First-principles data

Co4IrTi (No. 216), Fe_Co defect, 1 out of 16 | GGA-PBEsol | substitution energy -0.1 eV
BaPt4Si4 (No. 87), La_Ba defect, 1 out of 4 | PET-MAD-S 1.6 (machine-learned potential) | substitution energy -0.2 eV
O2Ti(B) (No. 12), Pd_Ti defect (5-fold site), 1 out of 12 | GGA-PBEsol | substitution energy 8.9 eV
AgAlSnSe4 (Imma), Br substituting for Se (next to 1 Ag, 2 Al and 1 Sn), 1 in 16 | r²SCAN | substitution energy -0.3 eV
B7Mg (No. 12), Lu_Mg defect (2-fold site), 1 out of 8 | r²SCAN+SOC (remark: doubtful: it includes the strain energy of another functional's geometry) | substitution energy -1.1 eV
Pd5Sr4Zn3 (No. 187), Mg_Zn defect (site 2 of 2), 1 out of 9 | r²SCAN+SOC (remark: doubtful: it includes the strain energy of another functional's geometry) | substitution energy 0.4 eV
CaInLaZn (No. 216), Pb_In defect, 1 out of 8 | HSE06 | substitution energy -0.2 eV
CdPbSn2Te4 (No. 10), Ga_Pb defect, 1 out of 4 | r²SCAN | substitution energy 0.8 eV
Ga4InRhY (No. 123), Sn_Ga defect, 1 out of 16 | HSE06 | substitution energy 0.5 eV
ordered Sn0.25Si0.75 (No. 115), As_Sn defect (site 2 of 2), 1 out of 6 | LDA (remark: doubtful: it includes the strain energy of another functional's geometry) | substitution energy 0.0 eV
Mg3RuSc2 (No. 123), Li_Mg defect (next to 12 Mg), 1 out of 27 | GGA-PBEsol | substitution energy 0.0 eV
1T-S2Ti, Ir_Ti defect, 1 out of 9 | PET-MAD-S 1.6 (machine-learned potential) (remark: doubtful: it includes the strain energy of another functional's geometry) | substitution energy 3.8 eV
AgPS4Zn (No. 82), Ge_P defect, 1 out of 5 | PBEsol+D3(BJ) (remark: doubtful: it includes the strain energy of another functional's geometry) | substitution energy 0.6 eV
ordered Sn0.5Ge0.5 (No. 8), As_Ge defect (next to 2 Ge and 2 Sn), 1 out of 18 | PBEsol+D3(BJ) (remark: doubtful: it includes the strain energy of another functional's geometry) | substitution energy 0.3 eV
PbS2Sn (No. 47), As_S defect (next to 2 Pb and 4 Sn), 1 out of 12 | PET-OMat-S (machine-learned potential) | substitution energy 1.1 eV
Al6Ge5 (R-3c), Si substituting for Al, 1 in 24 | HSE06 (remark: doubtful: it includes the strain energy of another functional's geometry) | substitution energy 1.4 eV
HfSSe5Zr2 (No. 156), Cl_Se defect (site 3 of 5), 1 out of 20 | OFR2 (remark: doubtful: it includes the strain energy of another functional's geometry) | substitution energy -0.3 eV
MnCo2Si (P4/mmm), As substituting for Si, 1 in 8 | r²SCAN | substitution energy 1.2 eV
niggliite (PtSn), Lu_Pt defect, 1 out of 16 | HSE06 (remark: doubtful) | substitution energy 1.7 eV
ordered GaP0.125As0.875 (No. 146), Al_Ga defect (site 2 of 4), 1 out of 16 | r²SCAN+D3(BJ)-ATM | substitution energy -0.3 eV
MoN6Nb2Zr3 (No. 156), Ta_Nb defect (site 2 of 2), 1 out of 8 | PET-OMat-S (machine-learned potential) | substitution energy -0.1 eV
HgZnSTe (P63mc), I substituting for Te, 1 in 8 | revTPSS (remark: doubtful: it includes the strain energy of another functional's geometry) | substitution energy 0.3 eV
C3Mg2 (No. 12), Ag_Mg defect, 1 out of 24 | LDA (remark: doubtful: it includes the strain energy of another functional's geometry) | substitution energy 2.9 eV
Cs2SiH6 (Fm-3m), Al substituting for Si, 1 in 8 | MACE-MPA-0 (machine-learned potential) | substitution energy 0.5 eV
CoIn5La (No. 123), Fe_Co defect, 1 out of 4 | SevenNet-0 (machine-learned potential) | substitution energy 0.4 eV
Hg2Se3Te2Zn3 (No. 8), Mg_Zn defect (site 1 of 3), 1 out of 9 | PET-OMat-S+D3(BJ) (machine-learned potential) | substitution energy -0.8 eV
Sn3Te4 (No. 166), Bi_Sn defect (site 2 of 2), 1 out of 12 | LDA (remark: doubtful: it includes the strain energy of another functional's geometry) | substitution energy 0.2 eV
Hf4Se10Ta (No. 2), La_Hf defect (site 1 of 2), 1 out of 8 | rVV10 | substitution energy -0.4 eV
TeO3 (R-3c), W substituting for Te, 1 in 8 | GGA-PBEsol (remark: doubtful: two programs disagree under PBEsol) | substitution energy -4.8 eV
Sr4PSe2 (Cmcm), As substituting for P, 1 in 6 | GGA-PBEsol | substitution energy -0.2 eV
AuMg4PdPt2 (No. 166), Cu_Pt defect, 1 out of 8 | r²SCAN+SOC (remark: doubtful: it includes the strain energy of another functional's geometry) | substitution energy 1.6 eV
Si3Y (No. 139), In_Y defect (17-fold site), 1 out of 8 | r²SCAN+rVV10 (remark: doubtful) | substitution energy 3.3 eV